DFT results

Formula; Space group; System; Theory; Mean Be–P distance over 4 neighbors of the defect Be atom in a 64-site cell with one k-point [Å]; net spin magnetic moment [μB]
zinc blende indium phosphide; No. 216; Be_In, defect charge -1, local symmetry Td; DFT-r2SCAN; 2.274; 0